ZnInGaO4 (R3m), Sb on Ga's site, ordered model, charge +2, no free-carrier scattering, 1e20 defects/cm³ | PBEsol (partly with r²SCAN force constants) + T-matrix and Boltzmann transport (remark: the same calculation in r2SCAN missed its lab check on dopants that give free carriers; the defect's scattering is probably a little low; the real, disordered material conducts heat much less well) | average rate of phonon scattering by defects at 0.5 THz from bond-stiffness changes alone: 0.012 ns⁻¹ | average rate of phonon scattering by defects at 1 THz from bond-stiffness changes alone: 0.16 ns⁻¹ | average rate of phonon scattering by defects at 1.5 THz from bond-stiffness changes alone: 0.74 ns⁻¹ | average rate of phonon scattering by defects at 2 THz from bond-stiffness changes alone: 2.4 ns⁻¹ | average rate of phonon scattering by defects at 3 THz from bond-stiffness changes alone: 32 ns⁻¹ | average rate of phonon scattering by defects at 4 THz from bond-stiffness changes alone: 40 ns⁻¹
wurtzite ZnO (P63mc), Li on Zn's site next to Mg on Zn's site, charge -1, atom: Li with 4 O at 1.97 to 1.98 Å, part of the defect | r2SCAN meta-GGA | ground-state Bader charge of Li: 0.86 e